Calculated properties

| formula | symmetry | theory | result |
|---|---|---|---|
| FeGaTeO6 | Cmmm, no. 65 | r²SCAN+U | maximum local moment m_max 4.02 μB; Js 0.00 T; E(lowest non-FM order) − E(FM) -27 meV per magnetic atom |
| MgFe6P4 | P-6m2 | r2SCAN | maximum local moment m_max 2.53 μB; Js 0.02 T; magnitude of the spin polarisation of the Fermi-level density of states 1 %; E(lowest non-FM order) − E(FM) -37.6 meV per magnetic atom |